With r²SCAN, we obtain for intermetallic Ag2Au3Zn7 [P2/m] a number of electrons in occupied 4d states per Ag atom of 9.9, a mean energy of the filled silver 4d states measured from the Fermi level of -5.11 eV, a number of electrons in occupied 5d states per Au atom of 9.8, a mean energy of the filled gold 5d states measured from the Fermi level of -5.08 eV, a number of electrons in occupied 3d states per Zn atom of 10 and a mean energy of the filled zinc 3d states measured from the Fermi level of -7.78 eV.

With r²SCAN, we obtain for LuO3Rh perovskite a number of electrons in occupied 2p states per O atom of 4.9 and an occupied O 2p band centre relative to the VBM of -4.18 eV.

With r²SCAN shifted to the HSE06 gap, we obtain for Li4ZnCl6 (lithium zinc chloride) [Cc] a 589 nm refractive index along an indicatrix axis inclined at 15° to a of 1.64, a refractive index nb at 589 nm of 1.65 and a refractive index at 589 nm at 32° to the c axis of 1.66.

Calculations on intermetallic Sr2Pt3ZnAl4 [P-4m2] with r²SCAN yield a width of the hyperbolic frequency range of 0.00 eV and a mean imaginary part of the interband dielectric function from 800 to 2500 nm of 43.

Calculations on Ba2TaO4 [I4/mmm] with r²SCAN+rVV10 yield an EFG Vzz (Ba) of 7.36 ×10²¹ V/m², a barium electric field gradient (EFG) asymmetry parameter of 0.00, a magnitude of the Ba quadrupole coupling constant of 42.0 MHz, a highest NQR transition frequency for Ba of 21.0 MHz, an EFG Vzz (Ta) of -15.1 ×10²¹ V/m² and a tantalum electric field gradient (EFG) asymmetry parameter of 0.00.

Calculations on Mg2Cd3Se5 [I-4m2] with r²SCAN+rVV10 yield a me* (∥ ab) of 0.16 m_0 and an effective electron mass in the c direction of 0.17 m_0.

With r²SCAN, we obtain for F3NSr3 [Pm-3m] an EFG Vzz (Sr) of -17.0 ×10²¹ V/m², a strontium electric field gradient (EFG) asymmetry parameter of 0.00, a magnitude of the Sr quadrupole coupling constant of 125 MHz, a highest NQR transition frequency for Sr of 20.9 MHz, an EFG Vzz (N) of 0.00 ×10²¹ V/m² and an EFG Vzz (F) of -1.50 ×10²¹ V/m².

With r²SCAN, we obtain for HfZr2O (hafnium zirconium oxide) [Pnna] a N(EF) including spin-orbit coupling of 0.42 per eV per atom and a binding energy per atom relative to free atoms (SOC included) of 6.49 eV/atom.

With r²SCAN shifted to the HSE06 gap, we obtain for gallium albite (GaNaO8Si3) a refractive index n (λ → ∞) of 1.54, an electronic part of the relative permittivity (εel) of 2.38, a real refractive index (589 nm) of 1.55, a zero-frequency electronic birefringence Δn(0) of 0.015, a Δn(589 nm) of 0.015 and a V-number of 76. Experiment gives GaNaO8Si3 (phase not stated) a refractive index of 1.552 (at 589 nm, least principal value).

Calculations on Ta4FeGe3 (tantalum iron germanide) [I4/mcm] with r²SCAN yield a resistivity–mean free path product along the worst axis of 29.5 ×10⁻¹⁶ Ω m² and a degree of transport spin polarisation of -13 %.

With r²SCAN, we obtain for rock-salt gadolinium monosulfide an interband imaginary permittivity ε″ at 0.5 eV of 16, an interband imaginary permittivity ε″ at 0.75 eV of 18, an interband imaginary permittivity ε″ at 1 eV of 31, an interband imaginary permittivity ε″ at 1.25 eV of 15, an interband imaginary permittivity ε″ at 1.5 eV of 15 and an interband imaginary permittivity ε″ at 2 eV of 4.6.

With r²SCAN, we obtain for C2SiTi4 [Cmcm] an EFG Vzz (Si) of 2.20 ×10²¹ V/m², a silicon electric field gradient (EFG) asymmetry parameter of 0.31, an EFG Vzz (C) of -0.48 ×10²¹ V/m² and a carbon electric field gradient (EFG) asymmetry parameter of 0.44.

With r²SCAN, we obtain for intermetallic Sr6Ag2Au [P2_1/c] an average Bader volume per Sr atom of 31.4 Å^3, an average Bader volume per Ag atom of 60.3 Å^3 and an average Bader volume per Au atom of 50.8 Å^3.

Calculations on intermetallic VNiRhGa [F-43m] with r²SCAN yield a site-resolved magnetic moment (V) of 1.39 Bohr magnetons, a site-resolved magnetic moment (Ni) of 0.71 Bohr magnetons and a site-resolved magnetic moment (Rh) of 0.13 Bohr magnetons.

Calculations on intermetallic Mg2In3Ga4 [P-1] with r²SCAN yield a calculated density of 5.75 g cm⁻³.

Calculations on SrRh2Si9 (strontium rhodium silicide) [C2/c] with r²SCAN yield an average Bader charge of Sr of 1.46 e, an average Bader charge of Rh of -1.11 e and an average Bader charge of Si of 0.09 e.

With r²SCAN, we obtain for CaCrCoP2 (calcium chromium cobalt phosphide) [I-4m2] a maximum sphere-projected spin moment of 2.24 Bohr magnetons.

With r²SCAN, we obtain for EuIr2Ge2 (europium iridium germanide) [I4/mmm] a resistivity–mean free path product along the worst axis of 23.6 ×10⁻¹⁶ Ω m² and a degree of transport spin polarisation of -13 %.

Calculations on ZrSnSe3 (zirconium tin selenide) [Pnma] with r²SCAN+rVV10 yield a shear elastic modulus of 17.1 GPa, a modulus of elasticity of 42.7 GPa, a Poisson's ratio of 0.25, a calculated density of 5.47 g cm⁻³, a K of 26.4 GPa and a universal anisotropy index (5G_V/GR + KV/KR − 6) of 1.4.

With r²SCAN, we obtain for CuAlCr4Se8 (copper aluminum chromium selenide) [F-43m] an effective DOS Nv (T = 300 K) of 2.6e+20 cm^-3, a VB1–VB2 splitting in the spin channel of the VBM of 0.00 eV and a depth of the opposite-spin valence-band top below the VBM of 0.00 eV.

With r²SCAN+U, we obtain for CrTiO4 [C2/m] an elastic constant C44 of 59.0 GPa, an elastic constant C55 of 51.8 GPa, an elastic constant C66 of 51.7 GPa, an elastic constant C15 of 0.6 GPa, an elastic constant C25 of -15.7 GPa and an elastic constant C35 of 6.6 GPa.

With r²SCAN, we obtain for MAX-phase Cr2GaN a shear elastic modulus of 111 GPa, a modulus of elasticity of 268 GPa, a Poisson's ratio of 0.21, a calculated density of 6.70 g cm⁻³, a K of 151 GPa and a universal anisotropy index (5G_V/GR + KV/KR − 6) of 0.09. When it is measured, the density is 6.82 g/cm³ (hexagonal, calculated from lattice parameters).

Calculations on La3MnN5 [I4/mcm] with r²SCAN (remark: metallic, and in good metals electrons carry most of the heat) yield a ratio of bulk modulus to shear modulus of 2.03, a longitudinal wave velocity of 5.78 km s⁻¹, a vt of 3.15 km s⁻¹, a vm of 3.51 km s⁻¹, a Debye characteristic temperature of 427 K and a minimum lattice contribution to the thermal conductivity of 1.1 W/m·K.

Calculations on CsFe2S3 (cesium iron sulfide) [Cmcm] with r²SCAN+rVV10 yield an elastic constant C44 of 10.8 GPa, an elastic constant C55 of 24.6 GPa and an elastic constant C66 of 10.4 GPa.

With r²SCAN, we obtain for intermetallic YCoGa4 [Cmcm] a distance between the nearest cobalt and gallium atoms of 2.30 Å, a Ga–Ga nearest-neighbor distance of 2.55 Å and a distance between the nearest yttrium and gallium atoms of 2.97 Å.

With r²SCAN, we obtain for Mg2Ag3Zn [Cmmm] a shear elastic modulus of 32.4 GPa, a modulus of elasticity of 85.4 GPa, a Poisson's ratio of 0.32, a calculated density of 7.07 g cm⁻³, a K of 78.4 GPa and a universal anisotropy index (5G_V/GR + KV/KR − 6) of 3.0.

Calculations on C6H7ClINO4 [P-1] with HSE06 yield a computed band gap Eg of 4.59 eV.

With r²SCAN, we obtain for RbHg2F5 (rubidium mercury fluoride) [Cmcm] an effective hole mass along the crystallographic c axis of 1.2 m_0, a hole eff. mass (b direction) of 13 m_0 and a mh* along a of 18 m_0.

Calculations on FrEuI3 (francium europium iodide) [Cmcm] with r²SCAN+rVV10 yield a distance between the nearest europium and iodine atoms of 3.21 Å and a distance between the nearest francium and iodine atoms of 3.93 Å.

With r²SCAN, we obtain for intermetallic Y3Pd2Ga4 [C2/m] an interband imaginary permittivity ε″ at 3 eV of 8.2 and an interband imaginary permittivity ε″ at 5 eV of 8.2.

With r²SCAN, we obtain for Sr2Ga2S5 [Pbca] an elastic constant C11 of 70.1 GPa, an elastic constant C12 of 31.8 GPa, an elastic constant C13 of 30.4 GPa, an elastic constant C22 of 72.2 GPa, an elastic constant C23 of 21.4 GPa and an elastic constant C33 of 88.3 GPa.

Calculations on intermetallic TiPd2Pt3 [Cmmm] with r²SCAN (remark: metallic, and in good metals electrons carry most of the heat) yield a ratio of bulk modulus to shear modulus of 2.65, a longitudinal wave velocity of 4.71 km s⁻¹, a vt of 2.36 km s⁻¹, a vm of 2.65 km s⁻¹, a Debye characteristic temperature of 320 K and a minimum lattice contribution to the thermal conductivity of 0.86 W/m·K.